DFT results

## C16H19BrO2S [P-1]
r²SCAN+rVV10 results
mean Bader basin volume (C): 9.3 Å³
mean Bader basin volume (H): 6.9 Å³
mean Bader basin volume (O): 16.0 Å³
mean Bader basin volume (S): 16.8 Å³
mean Bader basin volume (Br): 36.4 Å³

## Rb4Cd3F10 [I4/mmm]
r²SCAN results
mean Bader basin volume (Rb): 25.9 Å³
mean Bader basin volume (Cd): 13.6 Å³
mean Bader basin volume (F): 15.9 Å³

## Cs$_{3}$GaTe$_{4}$ [Imm2, No. 44]
r²SCAN+rVV10 results
mean Bader basin volume (Cs): 42.2 Å³
mean Bader basin volume (Ga): 17.3 Å³
mean Bader basin volume (Te): 53.7 Å³

## Ba$_{4}$NiO$_{6}$ [R$\bar{3}$c, No. 167]
r²SCAN+U results
mean Bader basin volume (Ba): 23.6 Å³
mean Bader basin volume (Ni): 7.4 Å³
mean Bader basin volume (O): 14.0 Å³

## LiO$_{12}$Pu$_{3}$Rb$_{4}$ [I4/m, No. 87]
r²SCAN+U results
mean Bader basin volume (Rb): 22.6 Å³
mean Bader basin volume (Li): 4.3 Å³
mean Bader basin volume (Pu): 13.5 Å³
mean Bader basin volume (O): 15.2 Å³

## Sr2RhPd4Sn3 [P-4m2]
r²SCAN results
mean Bader basin volume (Sr): 18.9 Å³
mean Bader basin volume (Rh): 21.8 Å³
mean Bader basin volume (Pd): 22.8 Å³
mean Bader basin volume (Sn): 23.1 Å³

## B$_{2}$BaO$_{4}$ [Imma, No. 74]
r²SCAN results
mean Bader basin volume (Ba): 22.5 Å³
mean Bader basin volume (B): 1.2 Å³
mean Bader basin volume (O): 13.3 Å³

## C$_{15}$H$_{9}$NO$_{6}$ [P$\bar{1}$, No. 2]
r²SCAN+rVV10 results
mean Bader basin volume (C): 9.5 Å³
mean Bader basin volume (H): 5.0 Å³
mean Bader basin volume (O): 15.7 Å³
mean Bader basin volume (N): 6.8 Å³

## Pt3Au5 [P2/m]
r²SCAN results
mean Bader basin volume (Pt): 17.0 Å³
mean Bader basin volume (Au): 16.6 Å³

## Ni14GaSn [P4/mmm]
r²SCAN results
mean Bader basin volume (Ni): 11.0 Å³
mean Bader basin volume (Ga): 11.4 Å³
mean Bader basin volume (Sn): 14.2 Å³

## AlCo$_{2}$Sn$_{3}$Y$_{2}$ [Cm, No. 8]
r²SCAN results
mean Bader basin volume (Y): 16.1 Å³
mean Bader basin volume (Co): 18.8 Å³
mean Bader basin volume (Al): 12.8 Å³
mean Bader basin volume (Sn): 24.7 Å³

## IrRh$_{2}$Ta [P4/mmm, No. 123]
r²SCAN results
mean Bader basin volume (Ta): 11.8 Å³
mean Bader basin volume (Rh): 14.7 Å³
mean Bader basin volume (Ir): 17.0 Å³

## Ag$_{3}$Au$_{2}$Sr$_{2}$ [C2/m, No. 12]
r²SCAN results
mean Bader basin volume (Sr): 19.2 Å³
mean Bader basin volume (Ag): 23.7 Å³
mean Bader basin volume (Au): 28.5 Å³

## IrRhSr [Imma, No. 74]
r²SCAN results
mean Bader basin volume (Sr): 16.1 Å³
mean Bader basin volume (Rh): 19.4 Å³
mean Bader basin volume (Ir): 21.5 Å³

## In$_{6}$Sn$_{5}$ [C2/m, No. 12]
r²SCAN results
mean Bader basin volume (In): 26.4 Å³
mean Bader basin volume (Sn): 29.0 Å³

## C$_{7}$H$_{4}$N$_{2}$O$_{2}$Se [P2$_{1}$, No. 4]
r²SCAN+rVV10 results
mean Bader basin volume (C): 10.6 Å³
mean Bader basin volume (H): 6.0 Å³
mean Bader basin volume (O): 16.3 Å³
mean Bader basin volume (N): 14.9 Å³
mean Bader basin volume (Se): 24.4 Å³

## HfAuZn [P-6m2]
r²SCAN results
mean Bader basin volume (Hf): 14.6 Å³
mean Bader basin volume (Au): 22.6 Å³
mean Bader basin volume (Zn): 15.0 Å³

## Na$_{2}$PuSnTe$_{4}$ [P2/m, No. 10]
r²SCAN+rVV10 results
mean Bader basin volume (Na): 10.2 Å³
mean Bader basin volume (Pu): 23.0 Å³
mean Bader basin volume (Sn): 23.4 Å³
mean Bader basin volume (Te): 46.5 Å³

## As$_{4}$Ba$_{2}$Pd$_{3}$Sc [P$\bar{4}$m2, No. 115]
r²SCAN results
mean Bader basin volume (Ba): 25.2 Å³
mean Bader basin volume (Sc): 12.2 Å³
mean Bader basin volume (Pd): 20.9 Å³
mean Bader basin volume (As): 23.9 Å³

## BaGe$_{2}$Mg$_{2}$ [I4/mmm, No. 139]
r²SCAN results
mean Bader basin volume (Ba): 28.0 Å³
mean Bader basin volume (Mg): 7.7 Å³
mean Bader basin volume (Ge): 40.1 Å³

## VSb(SeO3)4 [P21/c]
r²SCAN results
mean Bader basin volume (V): 7.8 Å³
mean Bader basin volume (Sb): 8.9 Å³
mean Bader basin volume (Se): 16.3 Å³
mean Bader basin volume (O): 15.2 Å³

## K$_{2}$O$_{2}$STi [C2/c, No. 15]
r²SCAN results
mean Bader basin volume (K): 19.9 Å³
mean Bader basin volume (Ti): 8.1 Å³
mean Bader basin volume (O): 16.3 Å³
mean Bader basin volume (S): 34.4 Å³

## C$_{3}$K$_{5}$N$_{6}$ [Im$\bar{3}$m, No. 229]
r²SCAN results
mean Bader basin volume (K): 20.0 Å³
mean Bader basin volume (C): 8.6 Å³
mean Bader basin volume (N): 21.0 Å³

## AgCa$_{3}$Sr$_{4}$ [P4/mmm, No. 123]
r²SCAN results
mean Bader basin volume (Sr): 31.1 Å³
mean Bader basin volume (Ca): 60.2 Å³
mean Bader basin volume (Ag): 47.0 Å³

## In$_{2}$LaRh$_{4}$Y [P$\bar{6}$m2, No. 187]
r²SCAN results
mean Bader basin volume (La): 21.0 Å³
mean Bader basin volume (Y): 14.8 Å³
mean Bader basin volume (Rh): 21.3 Å³
mean Bader basin volume (In): 19.5 Å³

## Fe$_{2}$O$_{4}$Ti [P2$_{1}$, No. 4]
r²SCAN+U results
mean Bader basin volume (Fe): 9.9 Å³
mean Bader basin volume (Ti): 6.9 Å³
mean Bader basin volume (O): 12.0 Å³

## CaIn$_{2}$Rh$_{2}$ [P4/mbm, No. 127]
r²SCAN results
mean Bader basin volume (Ca): 13.7 Å³
mean Bader basin volume (Rh): 21.4 Å³
mean Bader basin volume (In): 19.2 Å³

## HgYb [Pm$\bar{3}$m, No. 221]
r²SCAN results
mean Bader basin volume (Yb): 17.9 Å³
mean Bader basin volume (Hg): 32.8 Å³

## C$_{17}$H$_{14}$Cl$_{2}$O$_{4}$ [P$\bar{1}$, No. 2]
r²SCAN+rVV10 results
mean Bader basin volume (C): 9.5 Å³
mean Bader basin volume (H): 6.5 Å³
mean Bader basin volume (O): 15.5 Å³
mean Bader basin volume (Cl): 30.6 Å³

## B$_{2}$Be$_{2}$CaFKO$_{6}$ [P$\bar{3}$1c, No. 163]
r²SCAN results
mean Bader basin volume (K): 17.4 Å³
mean Bader basin volume (Ca): 11.7 Å³
mean Bader basin volume (Be): 1.4 Å³
mean Bader basin volume (B): 1.7 Å³
mean Bader basin volume (O): 15.2 Å³
mean Bader basin volume (F): 13.7 Å³

## Rb3Hg2Br5Cl2 [I4/mmm]
r²SCAN+rVV10 results
mean Bader basin volume (Rb): 30.7 Å³
mean Bader basin volume (Hg): 20.0 Å³
mean Bader basin volume (Br): 36.4 Å³
mean Bader basin volume (Cl): 39.7 Å³

## La2Ni3ZnSn4 [P-4m2]
r²SCAN results
mean Bader basin volume (La): 22.8 Å³
mean Bader basin volume (Ni): 17.1 Å³
mean Bader basin volume (Zn): 16.8 Å³
mean Bader basin volume (Sn): 23.7 Å³